First-principles data

compound  symmetry  method  result
YbCl₃ (ytterbium(III) chloride)  #136  r²SCAN+rVV10  number of electrons in occupied 5d states per Yb atom 1.8; number of electrons in occupied 4f states per Yb atom 13.1; occupied Yb 4f band centre relative to the VBM -1.63 eV; number of electrons in occupied 3p states per Cl atom 5.4; occupied Cl 3p band centre relative to the VBM -1.46 eV
Br8 Eu1 Ga2  #12  r²SCAN+rVV10  number of electrons in occupied 4p states per Br atom 5.3; occupied Br 4p band centre relative to the VBM -4.31 eV
C₁₂H₁₈O₇  #2  r²SCAN+rVV10  number of electrons in occupied 2p states per C atom 2.6; occupied C 2p band centre relative to the VBM -4.47 eV; number of electrons in occupied 1s states per H atom 0.7; occupied H 1s band centre relative to the VBM -4.64 eV; number of electrons in occupied 2p states per O atom 4.4; occupied O 2p band centre relative to the VBM -3.52 eV
Ga1 La1 O6 Te1  #163  r2SCAN  number of electrons in occupied 5d states per La atom 1.0; occupied La 5d band centre relative to the VBM -2.48 eV; number of electrons in occupied 4f states per La atom 0.2; occupied La 4f band centre relative to the VBM -1.35 eV; number of electrons in occupied 4s states per Ga atom 0.5; occupied Ga 4s band centre relative to the VBM -5.26 eV
Co12 Mn5 Y2  #166  r2SCAN  number of electrons in occupied 4d states per Y atom 2.3; occupied Y 4d band center relative to the Fermi level -2.47 eV; number of electrons in occupied 3d states per Mn atom 5.8; occupied Mn 3d band center relative to the Fermi level -2.33 eV; number of electrons in occupied 3d states per Co atom 7.8; occupied Co 3d band center relative to the Fermi level -2.60 eV
LaFe3Ga2  P6/mmm  r2SCAN  number of electrons in occupied 5d states per La atom 2.5; occupied La 5d band center relative to the Fermi level -2.47 eV; number of electrons in occupied 4f states per La atom 0.2; occupied La 4f band center relative to the Fermi level -1.66 eV; number of electrons in occupied 3d states per Fe atom 6.7; occupied Fe 3d band center relative to the Fermi level -2.43 eV
Ba2PdZn6Al  R-3m  r2SCAN  number of electrons in occupied 3p states per Al atom 3.6; occupied Al 3p band center relative to the Fermi level -2.53 eV
Co7 Ge6 Hf4  #229  r2SCAN  number of electrons in occupied 4p states per Ge atom 3.1; occupied Ge 4p band center relative to the Fermi level -4.15 eV
F5 In3 O2  #62  r2SCAN  number of electrons in occupied 2p states per F atom 5.5; occupied F 2p band centre relative to the VBM -3.57 eV
C₂H₆Cl₃O₂Ta  #2  r²SCAN+rVV10  number of electrons in occupied 5d states per Ta atom 2.6; occupied Ta 5d band centre relative to the VBM -3.32 eV; number of electrons in occupied 1s states per H atom 0.8; occupied H 1s band centre relative to the VBM -5.19 eV; number of electrons in occupied 2p states per C atom 3.0; occupied C 2p band centre relative to the VBM -4.39 eV
Mg5Pd4Ag  P4/mmm  r2SCAN  number of electrons in occupied 4d states per Pd atom 9.7; occupied Pd 4d band center relative to the Fermi level -3.23 eV; number of electrons in occupied 4d states per Ag atom 9.9; occupied Ag 4d band center relative to the Fermi level -5.36 eV
Ag3 Rh1 Sc4  #123  r2SCAN  number of electrons in occupied 3d states per Sc atom 1.8; occupied Sc 3d band center relative to the Fermi level -1.99 eV; number of electrons in occupied 4d states per Rh atom 8.5; occupied Rh 4d band center relative to the Fermi level -2.87 eV; number of electrons in occupied 4d states per Ag atom 9.7; occupied Ag 4d band center relative to the Fermi level -5.39 eV